DFT results

compound	space group	theory	remark	enthalpy of formation [eV/atom]	measured
tetragonal Mg₄SSe₂Te	I-42m	PET-MAD-S 1.6 (machine-learned potential)	-	-1.4	-
stishovite (SiO2)	P42/mnm	r2SCAN meta-GGA	-	-2.9	formation enthalpy -874.4 kJ/mol (stishovite, 298 K)
rhombohedral Ge₃Sc₂Se₃Te₃	R3m	DFT-LDA	doubtful: it includes the strain energy of another functional's geometry	-0.8	-
monoclinic Cu₃Ag₂In	C2	SevenNet-0 (machine-learned potential)	doubtful: it relaxed to a cell whose proportions differ from the given one's by over 8%	0.1	-
orthorhombic W₇Si	Fmmm	SOGGA11	doubtful: it includes the strain energy of another functional's geometry	0.1	-
hexagonal W₂TiS₆	P-6m2	HSE06 hybrid DFT	doubtful: it includes the strain energy of another functional's geometry	-1.0	-
monoclinic Fe₂Ir₄Ni₃	C2/m	PET-OMat-S (machine-learned potential)	not the ground state	0.0	-
trigonal diiron nitride (Fe₂N)	P-3m1	PET-OMat-S (machine-learned potential)	-	0.0	Fe2N (orthorhombic, Pbcn): formation enthalpy -3.8 kJ/mol (298 K)